Simulation summary

a mean-field microkinetic model on rev-vdW-DF2 (worse than guessing on published processes) gives an AB-type thermal ALD cycle for Mo on Mo(110) (A = Mo((CH3)3CN)2Cl2, B = O3) (doses: 10 Pa for 2 s then 100 Pa for 10 s, with 5 s purges) (remark: this model missed its lab check; the model has no sink for the precursor's carbon, so any that stays limits growth; saturation is unsure, as dense layers rebuild the surface; no growth of Mo, with solid MoO2 favoured; that may be false, as this functional puts deposition too far uphill) a net Mo growth per cycle (100 °C) of 0.00 atoms/nm², a net Mo growth per cycle (300 °C) of 0.00 atoms/nm² and a net Mo growth per cycle (400 °C) of 0.00 atoms/nm².